First-principles data

Cs₂PbBr₃Cl in Immm, No. 71 | r²SCAN+rVV10 | average Bader charge of Cs: 0.87 e | average Bader charge of Pb: 1.22 e | average Bader charge of Br: -0.74 e | average Bader charge of Cl: -0.74 e
K₂OsO₂Cl₄ in I4/mmm, No. 139 | r2SCAN meta-GGA | average Bader charge of K: 0.88 e | average Bader charge of Os: 2.13 e | average Bader charge of O: -0.81 e | average Bader charge of Cl: -0.57 e